Q: What does r2SCAN+U give for TiSn₂V₃(PO₄)₆ [P1]?
A: The n(Ti 3d) per atom summed over filled states is 1.9, the normalized first moment of the occupied Ti 3d projected density of states about the VBM is -5.43 eV, the n(Sn 5s) per atom summed over filled states is 1.8, the normalized first moment of the occupied Sn 5s projected density of states about the VBM is -4.28 eV, the n(Sn 5p) per atom summed over filled states is 0.9 and the normalized first moment of the occupied Sn 5p projected density of states about the VBM is -4.15 eV.

Q: What does r2SCAN+U+rVV10 give for C₁₈H₃₀Ni₂O₂₄Zn [C2]?
A: The n(Zn 3d) per atom summed over filled states is 10, the normalized first moment of the occupied Zn 3d projected density of states about the VBM is -4.30 eV, the n(Ni 3d) per atom summed over filled states is 8.2, the normalized first moment of the occupied Ni 3d projected density of states about the VBM is -2.10 eV, the n(H 1s) per atom summed over filled states is 0.4 and the normalized first moment of the occupied H 1s projected density of states about the VBM is -6.98 eV.

Task: estimate the DFT (r2SCAN) result for Sc₄ZrIr₅ [P4/mmm].
Answer: n(Sc 3d) per atom summed over filled states 1.9, EF-referenced center of mass of the occupied Sc 3d partial DOS -2.99 eV, n(Zr 4d) per atom summed over filled states 3.0, EF-referenced center of mass of the occupied Zr 4d partial DOS -3.55 eV, n(Ir 5d) per atom summed over filled states 8.1 and EF-referenced center of mass of the occupied Ir 5d partial DOS -3.14 eV

Q: What does r2SCAN+rVV10 give for CuAuGa₂Te₄ [I4̄2m]?
A: The n(Cu 3d) per atom summed over filled states is 9.8, the EF-referenced center of mass of the occupied Cu 3d partial DOS is -2.64 eV, the n(Au 5d) per atom summed over filled states is 9.7, the EF-referenced center of mass of the occupied Au 5d partial DOS is -4.23 eV, the n(Ga 4s) per atom summed over filled states is 1.2 and the EF-referenced center of mass of the occupied Ga 4s partial DOS is -7.57 eV.

Q: What does DFT (r2SCAN) give for KRhUS3 [Cmcm]?
A: The n(K 3p) per atom summed over filled states is 6.0, the EF-referenced center of mass of the occupied K 3p partial DOS is -14.34 eV, the n(Rh 4d) per atom summed over filled states is 8.0, the EF-referenced center of mass of the occupied Rh 4d partial DOS is -2.54 eV, the n(U 6d) per atom summed over filled states is 2.8 and the n(U 5f) per atom summed over filled states is 2.8.

Task: estimate the r2SCAN+rVV10 result for C₁₄H₆Ag₂N₂O₁₀U [P1̄].
Answer: n(H 1s) per atom summed over filled states 0.7 and normalized first moment of the occupied H 1s projected density of states about the VBM -6.22 eV

Q: What does r2SCAN+U give for Co₃Cr₃Te₂O₁₆ [Cm]?
A: The n(Co 3d) per atom summed over filled states is 7.1, the normalized first moment of the occupied Co 3d projected density of states about the VBM is -2.64 eV, the n(Cr 3d) per atom summed over filled states is 4.0, the normalized first moment of the occupied Cr 3d projected density of states about the VBM is -2.69 eV, the n(Te 5s) per atom summed over filled states is 0.8 and the normalized first moment of the occupied Te 5s projected density of states about the VBM is -10.40 eV.

Q: What does DFT (r2SCAN) give for Cu₃Au₈Al₂ [C2/m]?
A: The n(Cu 3d) per atom summed over filled states is 9.8, the EF-referenced center of mass of the occupied Cu 3d partial DOS is -2.64 eV, the n(Au 5d) per atom summed over filled states is 9.7, the EF-referenced center of mass of the occupied Au 5d partial DOS is -4.64 eV, the n(Al 3p) per atom summed over filled states is 2.5 and the EF-referenced center of mass of the occupied Al 3p partial DOS is -4.11 eV.

Q: What does DFT (r2SCAN) give for Y2ZrIr4Ge3 [P-4m2]?
A: The n(Y 4d) per atom summed over filled states is 1.9, the EF-referenced center of mass of the occupied Y 4d partial DOS is -2.78 eV, the n(Zr 4d) per atom summed over filled states is 3.0, the EF-referenced center of mass of the occupied Zr 4d partial DOS is -2.94 eV, the n(Ir 5d) per atom summed over filled states is 8.1 and the EF-referenced center of mass of the occupied Ir 5d partial DOS is -3.10 eV.

Q: What does DFT (r2SCAN) give for TiCoNiSi [F-43m]?
A: The n(Ti 3d) per atom summed over filled states is 3.0, the EF-referenced center of mass of the occupied Ti 3d partial DOS is -2.98 eV, the n(Co 3d) per atom summed over filled states is 7.9, the EF-referenced center of mass of the occupied Co 3d partial DOS is -2.70 eV, the n(Ni 3d) per atom summed over filled states is 8.9 and the EF-referenced center of mass of the occupied Ni 3d partial DOS is -2.82 eV.

Task: estimate the DFT (r2SCAN) result for BaZn₂F₆ [P3̄1m].
Answer: n(Ba 5p) per atom summed over filled states 6.0, normalized first moment of the occupied Ba 5p projected density of states about the VBM -9.34 eV, n(Zn 3d) per atom summed over filled states 10, normalized first moment of the occupied Zn 3d projected density of states about the VBM -2.68 eV, n(F 2p) per atom summed over filled states 5.8 and normalized first moment of the occupied F 2p projected density of states about the VBM -2.37 eV

Q: What does r2SCAN+U give for CsCeTa₂O₇ [P4/mmm]?
A: The n(Cs 5p) per atom summed over filled states is 6.0, the normalized first moment of the occupied Cs 5p projected density of states about the VBM is -7.71 eV, the n(Ce 5d) per atom summed over filled states is 1.1, the normalized first moment of the occupied Ce 5d projected density of states about the VBM is -4.35 eV, the n(Ce 4f) per atom summed over filled states is 1.2 and the normalized first moment of the occupied Ce 4f projected density of states about the VBM is -0.21 eV.

Task: estimate the r2SCAN+rVV10 result for Y₇OsBr₁₂ [R3̄].
Answer: n(Y 4d) per atom summed over filled states 1.8, EF-referenced center of mass of the occupied Y 4d partial DOS -3.38 eV, n(Os 5d) per atom summed over filled states 7.0, EF-referenced center of mass of the occupied Os 5d partial DOS -2.39 eV, n(Br 4p) per atom summed over filled states 5.4 and EF-referenced center of mass of the occupied Br 4p partial DOS -5.45 eV

Task: estimate the DFT (r2SCAN) result for MgHfIrGa [F4̄3m].
Answer: n(Ga 4p) per atom summed over filled states 2.7 and EF-referenced center of mass of the occupied Ga 4p partial DOS -3.37 eV

Q: What does DFT (r2SCAN) give for defect chalcopyrite HgGa2S4 [I-4]?
A: The n(Hg 5d) per atom summed over filled states is 9.9, the normalized first moment of the occupied Hg 5d projected density of states about the VBM is -5.94 eV, the n(Ga 4s) per atom summed over filled states is 1.0, the normalized first moment of the occupied Ga 4s projected density of states about the VBM is -7.36 eV, the n(Ga 4p) per atom summed over filled states is 1.7 and the n(S 3p) per atom summed over filled states is 4.7.

Task: estimate the r2SCAN+rVV10 result for VAsTe₄ [C2/m].
Answer: n(Te 5s) per atom summed over filled states 1.9, EF-referenced center of mass of the occupied Te 5s partial DOS -10.93 eV, n(Te 5p) per atom summed over filled states 4.2 and EF-referenced center of mass of the occupied Te 5p partial DOS -2.57 eV

Q: What does DFT (r2SCAN) give for Heusler LaAg₂In?
A: The n(La 5d) per atom summed over filled states is 2.5, the EF-referenced center of mass of the occupied La 5d partial DOS is -2.11 eV, the n(La 4f) per atom summed over filled states is 0.1, the EF-referenced center of mass of the occupied La 4f partial DOS is -2.32 eV, the n(Ag 4d) per atom summed over filled states is 9.7 and the EF-referenced center of mass of the occupied Ag 4d partial DOS is -4.90 eV.

Q: What does DFT (r2SCAN) give for SrCa4Rh [Immm]?
A: The n(Rh 4d) per atom summed over filled states is 9.0 and the EF-referenced center of mass of the occupied Rh 4d partial DOS is -1.98 eV.

Q: What does DFT (r2SCAN) give for InRhTeO₆ [P3̄1c]?
A: The n(In 5s) per atom summed over filled states is 0.5, the normalized first moment of the occupied In 5s projected density of states about the VBM is -6.67 eV, the n(In 5p) per atom summed over filled states is 0.7, the normalized first moment of the occupied In 5p projected density of states about the VBM is -5.30 eV, the n(Rh 4d) per atom summed over filled states is 7.3 and the normalized first moment of the occupied Rh 4d projected density of states about the VBM is -2.19 eV.

Q: What does DFT (r2SCAN) give for ordered Ba₀.₀₆₂₅Sr₀.₇₅Ca₀.₁₈₇₅ [P4/mmm]?
A: The n(Ba 5p) per atom summed over filled states is 6.0 and the EF-referenced center of mass of the occupied Ba 5p partial DOS is -14.73 eV.

Q: What does r2SCAN+rVV10 give for Rb₂NaSbCl₆ [P2₁/c]?
A: The n(Rb 4p) per atom summed over filled states is 6.0, the normalized first moment of the occupied Rb 4p projected density of states about the VBM is -9.44 eV, the n(Sb 5s) per atom summed over filled states is 2.0, the normalized first moment of the occupied Sb 5s projected density of states about the VBM is -6.91 eV, the n(Sb 5p) per atom summed over filled states is 1.9 and the n(Cl 3p) per atom summed over filled states is 5.6.

Task: estimate the DFT (r2SCAN) result for LaNi₂GaSb [P4/nmm].
Answer: n(Sb 5p) per atom summed over filled states 3.6 and EF-referenced center of mass of the occupied Sb 5p partial DOS -3.58 eV

Task: estimate the r2SCAN+U result for Sr₂SmCu₂TaO₈ [P4/mmm].
Answer: n(Sm 5d) per atom summed over filled states 1.3, normalized first moment of the occupied Sm 5d projected density of states about the VBM -3.08 eV, n(Cu 3d) per atom summed over filled states 9.2, normalized first moment of the occupied Cu 3d projected density of states about the VBM -3.53 eV, n(Ta 5d) per atom summed over filled states 2.4 and normalized first moment of the occupied Ta 5d projected density of states about the VBM -4.61 eV

Q: What does DFT (r2SCAN) give for CaNiIn [C2/m]?
A: The n(Ni 3d) per atom summed over filled states is 9.0, the EF-referenced center of mass of the occupied Ni 3d partial DOS is -1.63 eV, the n(In 5s) per atom summed over filled states is 1.4, the EF-referenced center of mass of the occupied In 5s partial DOS is -5.68 eV, the n(In 5p) per atom summed over filled states is 2.7 and the EF-referenced center of mass of the occupied In 5p partial DOS is -2.20 eV.

Q: What does DFT (r2SCAN) give for Sr₂Pt₃GaSn₄ [P4̄m2]?
A: The n(Pt 5d) per atom summed over filled states is 9.2, the EF-referenced center of mass of the occupied Pt 5d partial DOS is -3.40 eV, the n(Ga 4s) per atom summed over filled states is 1.2, the EF-referenced center of mass of the occupied Ga 4s partial DOS is -6.39 eV, the n(Ga 4p) per atom summed over filled states is 2.3 and the EF-referenced center of mass of the occupied Ga 4p partial DOS is -3.74 eV.

Q: What does DFT (r2SCAN) give for Ba2MgZn5 [P1]?
A: The n(Ba 5p) per atom summed over filled states is 6.0, the EF-referenced center of mass of the occupied Ba 5p partial DOS is -14.08 eV, the n(Zn 3d) per atom summed over filled states is 10 and the EF-referenced center of mass of the occupied Zn 3d partial DOS is -7.35 eV.

Q: What does r2SCAN+U+rVV10 give for Tl₃In₃CrBr₈ [C2/m]?
A: The n(Cr 3d) per atom summed over filled states is 4.6, the normalized first moment of the occupied Cr 3d projected density of states about the VBM is -1.95 eV, the n(Br 4p) per atom summed over filled states is 5.4 and the normalized first moment of the occupied Br 4p projected density of states about the VBM is -2.94 eV.

Q: What does DFT (r2SCAN) give for ZrRh₄Sn₆ [I4̄2m]?
A: The n(Zr 4d) per atom summed over filled states is 2.8, the EF-referenced center of mass of the occupied Zr 4d partial DOS is -2.38 eV, the n(Rh 4d) per atom summed over filled states is 8.5, the EF-referenced center of mass of the occupied Rh 4d partial DOS is -3.12 eV, the n(Sn 5s) per atom summed over filled states is 1.4 and the EF-referenced center of mass of the occupied Sn 5s partial DOS is -8.07 eV.

Q: What does DFT (r2SCAN) give for ordered Ba₀.₅Sr₀.₅PtGa₂ [Amm2]?
A: The n(Ga 4p) per atom summed over filled states is 2.4 and the EF-referenced center of mass of the occupied Ga 4p partial DOS is -2.98 eV.

Q: What does DFT (r2SCAN) give for Sc₄GeSbTe₂ [P2/m]?
A: The n(Sc 3d) per atom summed over filled states is 1.8, the EF-referenced center of mass of the occupied Sc 3d partial DOS is -2.64 eV, the n(Ge 4s) per atom summed over filled states is 1.5, the EF-referenced center of mass of the occupied Ge 4s partial DOS is -8.61 eV, the n(Ge 4p) per atom summed over filled states is 3.5 and the EF-referenced center of mass of the occupied Ge 4p partial DOS is -2.16 eV.

Q: What does r2SCAN+rVV10 give for Rb₂ZnGeS₄ [Fddd]?
A: The n(Ge 4p) per atom summed over filled states is 2.3, the n(S 3p) per atom summed over filled states is 4.9 and the normalized first moment of the occupied S 3p projected density of states about the VBM is -1.56 eV.

Q: What does DFT (r2SCAN) give for RaLa3Sc4O11(OH) [Pm]?
A: The n(O 2p) per atom summed over filled states is 5.0, the normalized first moment of the occupied O 2p projected density of states about the VBM is -1.70 eV, the n(H 1s) per atom summed over filled states is 0.3 and the normalized first moment of the occupied H 1s projected density of states about the VBM is -6.72 eV.